crystal	space group	system	functional	remark	result
Al₂InP₂As	I-4m2, #119	uniaxial [110] strain of -2.4%	GFN1-xTB (tight binding)	-	atomic volume 23 Å3/atom
ZnMg₄S₂TeSe₂	Cm, #8	-	MACE-MPA-0 (machine-learned potential)	-	formation energy from the elements -1.1 eV/atom
Fe₂Sr₂OS₂Cl₂	I4/mmm, #139	uniaxial [001] strain of +2%	v2-sregTM	-	net spin moment 0.9 Bohr magnetons per atom
Pb₃SnIr₂	Pn-3m, #224	+4.5% [001]/[110] shear strain	r2SCAN+SOC	doubtful	strain energy Es 3.510 meV per atom
Al₂Pd	Fm-3m, #225	-	HSE06 hybrid DFT	-	DOS within ~0.4 eV of EF 0.347 states/eV per atom
ordered In₀.₅Ga₀.₅	P-6m2, #187	-	r2SCAN meta-GGA	-	ab-plane ρ × λ 7.092 10⁻¹⁶ Ω m²; ρ0λ along c 6.033 10⁻¹⁶ Ω m²
MgScCu2	Fm-3m	-1% biaxial strain in the (111) plane	DFT (PBEsol)	-	lowest optical-branch frequency at the BZ center (negative for an imaginary mode) 96.25 1/cm
V3Si5Ge	C2	-	r2SCAN meta-GGA	-	volumetric mass density 5.272 g/cc; average distance from each atom to its closest neighbor 2.475 angstrom; lattice constant a 4.573 angstrom; lattice constant b 7.922 angstrom; c 6.362 angstrom; conventional-cell β 90.04 deg
InGa3PSb3	P3m1	+2% uniaxial strain along [0001], other dimensions held	rVV10+SOC	-	strain energy Es 3.618 meV per atom; σ (uniaxial, tension positive) 1.917 GPa
RhCo2Al3	P4/mmm	-	PBEsol+SOC	-	DOS within ~0.4 eV of EF 0.423 states/eV per atom; max. atomic spin moment ms 0.131 μB; max. abs. orbital moment on a single atom 0.006 μB
AuAgLaMg	R3m, #160	-	WC	-	formation energy from the elements -0.5 eV/atom
Cd₃Be₃S₅Se	P3m1, #156	-	PET-OMAD-S (machine-learned potential)	-	atomic volume 20 Å3/atom